{"compound": "orthorhombic BaCaGe", "space_group": "Pnma", "system": "(100) face", "method": "r²SCAN", "E_surf [J m-2]": 0.57}
{"compound": "Rh3Te8", "space_group": "R-3", "method": "r²SCAN", "net magnetic moment μ [μ_B/atom]": 0.00}